Calculated properties

At the HSE06@PBE level, lonsdaleite silicon (+2.4% strain applied along the [11̄00] axis) shows a calculated smallest direct gap of 1.327 eV. Experiment gives unstrained Si (diamond, Fd-3m) a smallest direct gap of 3.35 eV (0 K, at zone centre).
At the HSE06@PBE level, BaSrSn2S6 (Imm2) shows a calculated bandgap energy of 0.56 eV.
According to GGA-PBE, Al₈CuRh₂Ti (Cmmm, #65) (-1.5% strain applied along the [001] axis) has an average volume per atom of 17.6 Å³/atom.
At the PBE+D3(BJ) level, WNbS₂Se₂ (P3m1, #156) shows a formation enthalpy of -0.88 eV per atom.